PET-OMAD-S (machine-learned potential) run on Al2AsP (P-4m2), -1.5% uniaxial strain along [001] finished: E_strained − E_unstrained = 0.981 meV/atom, uniaxial stress σ (positive in tension) = -0.979 GPa
PET-OMat-S (machine-learned potential) run on TaNbCN (P3m1, trigonal), under biaxial strain of -2.4% in the (11-20) plane finished: E_strained − E_unstrained = 12.13 meV/atom, average of the two in-plane principal stresses (tension taken as positive) = -5.584 GPa
PBE+D3(BJ) run on Mo4Se5Te3 (Pm, monoclinic), under biaxial strain of -1.5% in the (001) plane finished: E_strained − E_unstrained = 5.892 meV/atom, average of the two in-plane principal stresses (tension taken as positive) = -2.997 GPa
SevenNet-l3i5 (machine-learned potential) run on LiSrGaP2 (I-4m2), -2% uniaxial strain along [110] finished: E_strained − E_unstrained = 1.414 meV/atom, uniaxial stress σ (positive in tension) = -1.146 GPa
CHGNet 0.3.0 (machine-learned potential) run on Ge2TeSe (R3m, rhombohedral), under biaxial strain of -2% in the (0001) plane finished: E_strained − E_unstrained = 1.449 meV/atom, average of the two in-plane principal stresses (tension taken as positive) = -0.390 GPa
PET-MAD-S 1.6 (machine-learned potential) run on ZrTa4C5 (C2/m, monoclinic), biaxially strained by +2.4% in the (001) plane, cell otherwise fixed finished: E_strained − E_unstrained = 24.62 meV/atom, average of the two in-plane principal stresses (tension taken as positive) = 13.45 GPa
GGA-PBEsol run on Al4P2AsSb (Pmm2, orthorhombic), [010] axis strained uniaxially by +2% finished: E_strained − E_unstrained = 2.878 meV/atom, uniaxial stress σ (positive in tension) = 2.015 GPa
rigid-ion Morse (force field) run on wurtzite zinc monoxide (P6_3mc, hexagonal), under biaxial strain of +0.75% in the (0001) plane finished: E_strained − E_unstrained = 0.739 meV/atom, average of the two in-plane principal stresses (tension taken as positive) = 1.337 GPa
PET-OMat-S (machine-learned potential) run on indium(II) selenide, isolated sheet, ε_biax = -1% in plane finished: E_strained − E_unstrained = 1.433 meV/atom, mean in-plane 2D stress (positive = tensile) = -0.643 N/m
PET-OMat-S (machine-learned potential) run on HfTaNbZrO8 (Cmm2, orthorhombic), [100] axis strained uniaxially by +3% finished: E_strained − E_unstrained = 11.36 meV/atom, uniaxial stress σ (positive in tension) = 9.306 GPa
GGA-PBE run on AlInGa2O6 (P-3m1, trigonal), under biaxial strain of +0.75% in the (10-10) plane finished: E_strained − E_unstrained = 0.805 meV/atom, average of the two in-plane principal stresses (tension taken as positive) = 1.731 GPa
MACE-MPA-0 (machine-learned potential) run on Pb2Si (Imm2, orthorhombic), [100] axis strained uniaxially by +1.5% finished: E_strained − E_unstrained = 0.570 meV/atom, uniaxial stress σ (positive in tension) = 0.369 GPa
GGA-PBE run on In7P5As2 (R3m, rhombohedral), under biaxial strain of +1% in the (0001) plane finished: E_strained − E_unstrained = 1.971 meV/atom, average of the two in-plane principal stresses (tension taken as positive) = 1.156 GPa
PBE+D3(BJ) run on YBiTe3 (R3m), +0.8% biaxial strain in the (0001) plane finished: E_strained − E_unstrained = 0.862 meV/atom, average of the two in-plane principal stresses (tension taken as positive) = 0.520 GPa
LAK run on ScInN2 (R-3m, rhombohedral), biaxially strained by +2% in the (0001) plane, cell otherwise fixed finished: E_strained − E_unstrained = 13.64 meV/atom, average of the two in-plane principal stresses (tension taken as positive) = 9.199 GPa
r2SCAN meta-GGA run on MgCdZnO3 (Cm, monoclinic), biaxially strained by +1.5% in the (001) plane, cell otherwise fixed finished: E_strained − E_unstrained = 4.629 meV/atom, average of the two in-plane principal stresses (tension taken as positive) = 3.816 GPa
TPSS run on La2GeBr2, isolated sheet, ε_biax = +0.8% in plane finished: E_strained − E_unstrained = -0.808 meV/atom, mean in-plane 2D stress (positive = tensile) = 0.576 N/m
r2SCAN meta-GGA run on In3GaO6 (R3, rhombohedral), under biaxial strain of +1% in the (0001) plane finished: E_strained − E_unstrained = 2.560 meV/atom, average of the two in-plane principal stresses (tension taken as positive) = 3.608 GPa
GGA-PBE run on CsRbSr2Cl6 (Amm2, orthorhombic), under biaxial strain of +0.5% in the (001) plane finished: E_strained − E_unstrained = -0.002 meV/atom, average of the two in-plane principal stresses (tension taken as positive) = 0.135 GPa
rigid-ion Morse (force field) run on Zr3TiO8 (I-42m), +2% biaxial strain in the (001) plane finished: E_strained − E_unstrained = 16.57 meV/atom, average of the two in-plane principal stresses (tension taken as positive) = 11.40 GPa
PET-OMat-S (machine-learned potential) run on RuRhCo2 (P3m1, trigonal), under biaxial strain of +0.75% in the (0001) plane finished: E_strained − E_unstrained = 1.922 meV/atom, average of the two in-plane principal stresses (tension taken as positive) = 3.187 GPa
SevenNet-0 (machine-learned potential) run on NaMnP (P4/nmm, tetragonal), under biaxial strain of -1.5% in the (100) plane finished: E_strained − E_unstrained = 1.961 meV/atom, average of the two in-plane principal stresses (tension taken as positive) = -1.226 GPa
PET-MAD-S 1.6 (machine-learned potential) run on HfZrSe10, isolated sheet, ε_biax = -0.5% in plane finished: E_strained − E_unstrained = 0.388 meV/atom, mean in-plane 2D stress (positive = tensile) = -0.324 N/m
GGA-PBE run on gamma-copper monochloride, [110] axis strained uniaxially by +4.5% finished: E_strained − E_unstrained = 4.085 meV/atom, uniaxial stress σ (positive in tension) = 1.611 GPa